The vacancy-Zr pair (v_Hf–Zr_Hf) in m-HfO2 was studied in hybrid DFT (HSE06) (remark: the host may rearrange around Zr_Hf–v_Hf(+1); a lower state of Zr_Hf–v_Hf(+1) may be missing; v_Hf(+1) can rearrange into a lower defect; the host may rearrange around v_Hf(+1); a lower state of v_Hf(+1) may be missing), where its E_b (positive = bound) for Zr_Hf^0 + v_Hf^+1 → (Zr_Hf-v_Hf)^+1 equals 0.03 eV.